r2SCAN+U gives BaFeF$_{4}$ in Cmc2$_{1}$ a compression modulus of 59 GPa.

r2SCAN predicts that Zr$_{3}$FeSi$_{3}$ in C2/m has a calculated E$_{g}$ of 0.00 eV.